Calculated properties

We ran DFT (LDA) on AlGa₂NAs₂ in Imm2, orthorhombic (+2.25% [100] uniaxial strain) and found that its energy relative to the unstrained cell is 4.144 meV/atom and its uniaxial stress, positive in tension is 3.371 GPa.